{"formula": "a-In-Zn-O (cation ratio In:Zn = 1:2)", "case": "Zn atom (bonded to 4 O at 1.92 to 2.13 Å), quenched sample no. 2, free of defects", "xc": "r²SCAN", "remark": "such values missed their lab check; a learned potential made the glass", "quadrupole coupling C_Q of ⁶⁷Zn [MHz]": 40.6, "field-gradient asymmetry η": 0.58}